Computed values

MACE-MPA-0 (machine-learned potential) predicts that Ag2CuSbTe4 (I-42m, No. 121) has an elastic stiffness constant C44 of 11.89 GPa, a ν (Hill average) of 0.405, a longitudinal sound velocity vl (polycrystalline) of 2.839 km s⁻¹, a speed of sound (shear waves, polycrystal) of 1.135 km s⁻¹ and a θD^el of 120.3 K.

r²SCAN gives CuLi7 (Cmmm, No. 65) (remark: doubtful) a DOS within ~0.2 eV of EF of 0.348 states/eV per atom.

GGA-PBEsol predicts that La4Pb3 (R-3) (remark: without LO-TO splitting) has a top zone-centre optical mode of 117 1/cm.

GGA-PBEsol predicts that AgC2K (P42/mmc, No. 131) (remark: doubtful: two programs disagree under PBEsol) has a reciprocal of the direction-averaged inverse hole effective mass of 1.826 m_0.